[HSE06 on r²SCAN geometries] amorphous InGaZnO4 (cooled at 270 K/ps), O atom (bonded to 1 Ga and 2 Zn; 2.77 Å from the defect) at an O vacancy (charge +2; the missing O was bonded to 1 In, 1 Ga and 1 Zn; nearest metals Zn at 2.0 Å, In at 2.3 Å, Ga at 2.5 Å, Zn at 3.1 Å and In at 3.3 Å) (remark: such values missed their lab check; a learned potential made the glass): electric quadrupole coupling constant C_Q of the O-17 nucleus = 4.86 MHz